Computed values

## Ti5SiN8 (No. 82), +1% axial strain in the [100] direction
GGA-PBE results
cell volume per atom: 12.3 A^3/atom

## Sr2PbGeO6 (No. 225)
r²SCAN results
cell volume per atom: 13.0 A^3/atom

## ordered Cd0.25Zn0.75Se0.5Te0.5 (No. 6), at 0.5 GPa
r²SCAN results
cell volume per atom: 26.7 A^3/atom

## ordered WTaGe1.5Si2.5 (No. 6)
PET-MAD-S 1.6 (machine-learned potential) results
cell volume per atom: 14.5 A^3/atom